Computed values

Calculations on thin SiO<sub>2</sub> layer, melted and quenched, on top of an hcp-Ru(11-20) surface (38 atoms/nm² layer, averaged over 2 samples, 80 Å² surface cell) with LAK + Boltzmann transport (remark: the same calculation in r2SCAN missed its lab check; a learned potential made the layer) yield a diffuseness 1 - p of electron scattering (share of drift momentum lost, 0 if specular) of 0.826, an added resistivity times thickness per surface of a thick film (averaged over current directions) of 6.34 μΩ cm nm, an added resistivity times thickness per surface of a thick film (current along [0001]) of 3.40 μΩ cm nm and an added resistivity times thickness per surface of a thick film (current along [1-100]) of 9.28 μΩ cm nm.